{"compound": "Na3AsBr6", "space_group": "P2_1/c", "method": "r²SCAN+rVV10", "mean electron effective mass [electron masses]": 1.30}
{"compound": "Ba2PaSe2S2", "space_group": "I4/mmm", "method": "r²SCAN+rVV10", "mean electron effective mass [electron masses]": 8.00}
{"compound": "Rb2KTmF6", "space_group": "C2/m", "method": "r2SCAN", "mean electron effective mass [electron masses]": 0.54}
{"compound": "RbScF4", "space_group": "Cmcm", "method": "r2SCAN", "mean electron effective mass [electron masses]": 2.00}
{"compound": "MnAu2F8", "space_group": "P-1", "method": "r²SCAN+U+rVV10", "mean electron effective mass [electron masses]": 3.60}
{"compound": "In2CrSnCl6", "space_group": "P-1", "method": "r²SCAN+U+rVV10", "mean electron effective mass [electron masses]": 3.80}
{"compound": "PbTi2O6", "space_group": "C2/m", "method": "r2SCAN", "mean electron effective mass [electron masses]": 0.71}
{"compound": "Mg2ZnSnF8", "space_group": "Cmmm", "method": "r2SCAN", "mean electron effective mass [electron masses]": 0.75}